Q: What does HSE06 give for cubic trigermanium tetranitride (Ge₃N₄) [I4̄3d, #220]?
A: The theoretical E_g^dir is 3.479 eV.

Task: estimate the vdW-DF3-opt1 result for tetragonal Y₂ScInN₄ [P4/mmm, #123] (+3% biaxial strain in the (001) plane, other dimensions held) (remark: without LO-TO splitting).
Answer: maximum zone-center phonon frequency (no LO-TO splitting) 482 cm^-1

Q: What does LDA give for hexagonal ZrPtGa [P6₃/mmc, #194]?
A: The V/N is 16.4 Å^3/atom.

Q: What does PBEsol give for Ca2NiPd [Fm-3m] (on the lattice of Ca2PtPd) (remark: without LO-TO splitting)?
A: The maximum zone-center phonon frequency (no LO-TO splitting) is 217 cm^-1.

Task: estimate the LDA result for tetragonal HfTiMnPd [P4mm, #99].
Answer: density of states N(E) averaged over approximately E_F ± 0.2 eV 0.711 states/eV per atom and mean carrier speed at the Fermi energy 3.839 10⁵ m/s

Task: estimate the r²SCAN result for cubic Pt₃Rh [Pm3̄m, #221].
Answer: density of states N(E) averaged over approximately E_F ± 0.2 eV 1.743 states/eV per atom and mean carrier speed at the Fermi energy 3.190 10⁵ m/s

Q: What does r²SCAN give for BeZn3Te4 [P-4m2] (+1.2% biaxial strain in the (100) plane) (remark: without LO-TO splitting)?
A: The maximum zone-center phonon frequency (no LO-TO splitting) is 448 cm^-1.

Q: What does PBEsol give for rhombohedral TiNbC₂ [R3m, #160]?
A: The density of states N(E) averaged over approximately E_F ± 0.2 eV is 0.468 states/eV per atom, the mean carrier speed at the Fermi energy is 3.253 10⁵ m/s, the G_Hill is 157.7 GPa, the VRH Young's modulus is 397.6 GPa, the C11 is 485.9 GPa and the C12 is 154.2 GPa.

Q: What does r²SCAN+D3(BJ) give for monoclinic Fr₂Li₂Hg₂Te₃Se [C2, #5]?
A: The harmonic mean of the directional hole effective masses is 0.429 m0.

Task: estimate the r²SCAN+rVV10 result for ZrAu2Al [Fm-3m].
Answer: density of states N(E) averaged over approximately E_F ± 0.2 eV 0.313 states/eV per atom and mean carrier speed at the Fermi energy 7.629 10⁵ m/s

Q: What does r²SCAN give for monoclinic TlInTi₂O₇ [C2, #5]?
A: The harmonic mean of the directional hole effective masses is 1.323 m0, the highest zone-center phonon frequency of the computed cell is 862.5 cm^-1 and the energy of mixing ΔE_mix (reference states: In₂Ti₂O₇ and Tl₂Ti₂O₇, both in space group C2/m) is -0.946 meV/atom.

Task: estimate the PBEsol result for RuTe2 [Pa-3].
Answer: polycrystalline Poisson's ratio ν (Hill average) 0.238, longitudinal sound velocity v_l (polycrystalline) 5.200 km/s, aggregate shear-wave velocity V_S 3.047 km/s and θ_D from elastic constants 359.9 K